Calculated properties

DFT (r2SCAN) run on Sc-Zr-Ni-Sn compound ScZrNi2Sn2 (P-4m2, #115) finished: ρ = 7.09 g/cm^3, decomposition energy ΔE_d (compound minus competing phases) = 12 meV/atom, cohesive energy per atom = 4.95 eV/atom, density of states at the Fermi level = 0.73 per eV per atom